With HSE, we obtain for Mg₂ZnCdS₃Se (P4/mmm, No. 123) (remark: doubtful: the cell and its end members may not have kept one structure) an enthalpy of mixing ΔH_mix from the P4/mmm end members Mg₂Cd₂S₃Se and Mg₂Zn₂S₃Se of 23.69 meV/atom.